Calculated properties

crystal	space group	case	theory	density of states within about 0.4 eV of the Fermi level [states/eV per atom]
WSiC₂	P3m1, trigonal	substitutional Ga on the Si site (GaSi) (site 2 of 2), on 1 of 8 sublattice sites	DFT-LDA	0.350
NiAl₂	P3̄m1, trigonal	neutral Ni vacancy (VNi), 27-atom simulation cell	r2SCAN+rVV10	0.435
BaSrPt₂Sb₆	C2, monoclinic	neutral Pt vacancy (VPt) (site 2 of 2), 30-atom simulation cell	r²SCAN	0.387
PdSe₂	Pbca, orthorhombic	neutral Se self-interstitial (Seᵢ), 24-atom simulation cell	rVV10	0.550